Formula	Symmetry	Functional	Remark	E_mix (ref. Sc2TiNbGe2 and Sc2HfNbGe2, both P-4m2) [meV atom⁻¹]
Sc4HfTiNb2Ge4	I-42m	optB88-vdW	doubtful: it includes the strain energy of another functional's geometry	4.769